Computed values

HSE predicts that GaLaMgZn2 (I-4m2, #119) has a density of states within about 0.2 eV of the Fermi level of 0.442 states/eV per atom. r2SCAN+SOC gives Au3BCa (P-6m2, #187) a formation energy of -0.12 eV/atom. PET-OMat-S (machine-learned potential) predicts that Al3GaN5Sc (Imm2, #44) (remark: without LO-TO splitting) has a highest zone-center phonon frequency of 780 cm-1. GGA-PBEsol predicts that NbTiZn2 (P4/mmm, #123) (+1% [100] uniaxial strain) has a volume of 15.2 Å³/atom. DFT-LDA gives Cr3Si (Fm-3m) a net magnetic moment of 0.00 μB/atom. rSCAN predicts that GeMg3P4Rb2 (C222, #21) (remark: doubtful: it includes the strain energy of another functional's geometry) has a formation energy of -0.65 eV/atom. GGA-PBEsol predicts that Ba2Ga2O5 (C2/m, #12) has a formation energy of -2.30 eV/atom. r²SCAN predicts that Al4TaTi (Amm2, #38) has a volume of 15.8 Å³/atom. GGA-PBEsol predicts that ζ′-Au5Sn (+0.75% [0001] uniaxial strain) (remark: doubtful: the k-mesh, or the interpolation on it, may be too coarse) has an energy relative to the unstrained cell of 0.364 meV/atom and a uniaxial stress, positive in tension of 0.955 GPa. PBEsol+D3(BJ) predicts that α-Ga2O3 (R-3c, #167) (uniaxially strained by +4.5% along [1-100], zero transverse strain) has a calculated smallest direct gap of 2.434 eV. Experimentally, unstrained Ga2O3 (α (corundum), R-3c) has a smallest direct gap of 5.3 eV. GGA-PBEsol gives CoMg3Ni2Pt6 (C2/m, #12) a calculated band gap of 0.00 eV. GGA-PBEsol gives AuPSr2 (R3m, #160) (remark: doubtful) a lattice thermal conductivity along the c axis at 300 K of 0.847 W/(m K). BEEF-vdW predicts that Ru2SiV (P4/mmm, #123) has a density of states within about 0.2 eV of the Fermi level of 0.750 states/eV per atom and a mean Fermi velocity of 3.437 10⁵ m/s. WC+SOC gives CaPt3B (P-6m2) a density of states within about 0.2 eV of the Fermi level of 0.173 states/eV per atom. WC gives CoGeTi (P-62m, #189) (remark: doubtful: the average over energy may be far from the value at the Fermi level itself, and can even change the other way) a density of states within about 0.2 eV of the Fermi level of 0.812 states/eV per atom. HSE gives Ba3O8Sb2 (R-3m, #166) (-1.2% (0001) biaxial strain) a volume of 17.3 Å³/atom. PBEsol+DMFT predicts that FeIn2Mn (P4/mmm, #123) has a calculated band gap of 0.00 eV. HSE gives CsKTe (R-3m) a calculated band gap of 2.70 eV. HSE predicts that PdTi2Zn (I4/mmm, #139) has a formation energy of -0.33 eV/atom. PET-OMat-S (machine-learned potential) gives Fe3GaSi2 (P6/mmm, #191) (+0.8% (0001) biaxial strain) a volume of 13.7 Å³/atom. GGA-PBEsol gives Al5As4In2P3 (R3m, #160) (remark: without LO-TO splitting) a highest zone-center phonon frequency of 434 cm-1. r2SCAN+D3(BJ) gives Pt3Se4Te2 (P3m1) (at 0.5 GPa) a density of states within about 0.2 eV of the Fermi level of 0.286 states/eV per atom. HSE gives Hf4Si4TaW3 (I-42m, #121) (-2.25% (001) biaxial strain) (remark: doubtful) a density of states within about 0.4 eV of the Fermi level of 0.354 states/eV per atom. GGA-PBEsol gives Cr5Al4Si (P4/mmm) an elastic constant C13 of 97.78 GPa, an elastic constant C33 of 221.4 GPa, an elastic constant C44 of 115.4 GPa, a largest spin moment on one atom of 2.455 μB, a Poisson's ratio (Hill average) of 0.237 and a longitudinal speed of sound in a polycrystal of 7.226 km/s. MACE-MPA-0 (machine-learned potential) gives Al3Cd3O2SSb3 (Cm, #8) a transverse speed of sound in a polycrystal of 1.613 km/s and an elastic Debye temperature of 186.9 K. PET-OMAD-S (machine-learned potential) gives N4TiW2Zr (P3m1, #156) a shear modulus (Hill average) of 144.2 GPa, a Young's modulus (Hill average) of 371.0 GPa, an elastic constant C11 of 492.2 GPa, an elastic constant C12 of 194.6 GPa, an elastic constant C13 of 190.2 GPa and an elastic constant C33 of 475.9 GPa. HSE12 gives AlGa2PSb2 (Imm2, #44) a calculated band gap of 1.17 eV. r²SCAN gives FrHPt (Cmcm, #63) a formation energy of -0.31 eV/atom. Tersoff (force field) gives ordered Ge0.7Si0.3 (R3m, #160) (+2.4% (11-20) biaxial strain) (remark: without LO-TO splitting) a highest zone-center phonon frequency of 468 cm-1. GGA-PBEsol gives CuSc4AlTe8 (P-42m) a calculated smallest direct gap of 0.800 eV. DFT-LDA gives CaSe (P6_3/mmc, #194) a volume of 29.8 Å³/atom. GGA-PBEsol gives In3S2 (R-3m, #166) (remark: without LO-TO splitting) a highest zone-center phonon frequency of 207 cm-1.